MnTc2O4 in Fd-3m by r2SCAN+U → largest atom-resolved magnetic moment 3.95 Bohr magnetons, magnetisation μ0M 0.14 T, Fermi-level spin polarization magnitude 100 %, min(E_non-FM) − EFM -51 meV per magnetic atom
RbFeAl2F9 in Cmmm by GGA-PBE → largest atom-resolved magnetic moment 3.22 Bohr magnetons, magnetisation μ0M 0.00 T, min(E_non-FM) − EFM -68 meV per magnetic atom